[LAK] InSc5N6 [#65] (remark: doubtful: it includes the strain energy of another functional's geometry): E_f = -1.72 eV/atom
[SevenNet-l3i5 (machine-learned potential)] NiPtTi2Si2 [#31], (010)-plane biaxial strain: +1.5%: volume per atom = 14.4 A^3/atom
[r²SCAN] Ru [#229] (remark: doubtful: the cell is unstable against strain in DFT): C11 = 60.85 GPa, C12 = 431.4 GPa, C44 = 186.2 GPa
[r²SCAN] TaTe2, atomically thin sheet: frequency of the lowest Γ-point optical mode (negative values denote imaginary frequencies) = 97.99 cm^-1
[r²SCAN] rutile WO2 [#136] (remark: without LO-TO splitting): ω_max(Γ) = 729 cm^-1
[PBEsol] Cd3HgS3Se [Pm], +3% uniaxial strain along [001]: d_max from Hg to its first coordination shell = 2.640 angstrom, average transverse strain = -1.088 %
[SevenNet-l3i5 (machine-learned potential)] AlBAs2 [R3m], on the lattice of GaBAs2 (remark: without LO-TO splitting): ω_max(Γ) = 592 cm^-1
[TPSS] ZnHfO3 [#155], +2.25% strain applied along the [0001] axis: theoretical VBM–CBM gap = 3.48 eV
[PBEsol] Ni2Co3Si10 [#12]: volume per atom = 12.6 A^3/atom
[SCAN] Fe2BiTiO6 [#146], 12 GPa: magnetic moment per atom = 0.02 Bohr magnetons per atom
[PBEsol] SnIn4Cu5 [#8]: theoretical VBM–CBM gap = 0.00 eV
[rev-vdW-DF2] MnCl2 [#12], -3% biaxial strain in (001), no Poisson relaxation: magnetic moment per atom = 0.00 Bohr magnetons per atom